- costibite CoSbS: DFT-r2SCAN (remark: doubtful) density of states within about 0.2 eV of the Fermi energy 0.086 states/eV per atom
- (100)-oriented C54 TiGe$_2$ surface, 6.2-Å-thick slab: WC density of states within about 0.2 eV of the Fermi energy 0.860 states/eV per atom
- (11$\bar{2}$0)-oriented NiPt surface in R$\bar{3}$m, 4.0-Å-thick slab: revPBE density of states within about 0.2 eV of the Fermi energy 1.801 states/eV per atom, spin polarization near the Fermi level -77.28 %, largest local magnetic moment (spin contribution) 0.965 Bohr magnetons
- delta′-Ti2N in I41/amd, (001) surface, 8.8 Å film: optB86b-vdW density of states within about 0.2 eV of the Fermi energy 0.558 states/eV per atom
- (111)-oriented L12 TiZn$_3$ surface, 6.7-Å-thick slab: DFT-PBE density of states within about 0.2 eV of the Fermi energy 0.908 states/eV per atom
- AuCuSn$_2$ in P$\bar{3}$m1: optB86b-vdW density of states within about 0.2 eV of the Fermi energy 0.327 states/eV per atom, average Fermi velocity 11.48 10⁵ m/s
- Fe$_2$Ni$_3$, film with its surfaces parallel to the (100) planes, ~7 Å thick ({211} of the parent cubic lattice), outermost Fe replaced by Mn: DFT-PBEsol density of states within about 0.2 eV of the Fermi energy 0.930 states/eV per atom, spin polarization near the Fermi level -53.53 %, largest local magnetic moment (spin contribution) 3.574 Bohr magnetons
- ZrTiSi$_4$ in F222: DFT (LDA) density of states within about 0.2 eV of the Fermi energy 0.361 states/eV per atom
- InLiO in P4/mmm: WC density of states within about 0.2 eV of the Fermi energy 0.143 states/eV per atom
- NaYAgIn in P4mm: DFT-r2SCAN density of states within about 0.2 eV of the Fermi energy 0.575 states/eV per atom
- TiSnS4 in C2/m, sheet, 3 layers: DFT (LDA) (remark: doubtful) density of states within about 0.2 eV of the Fermi energy 0.196 states/eV per atom
- (11$\bar{2}$0)-oriented CoRhAl surface in P3m1, 4.0-Å-thick slab: revPBE density of states within about 0.2 eV of the Fermi energy 1.044 states/eV per atom, spin polarization near the Fermi level -49.99 %, largest local magnetic moment (spin contribution) 1.696 Bohr magnetons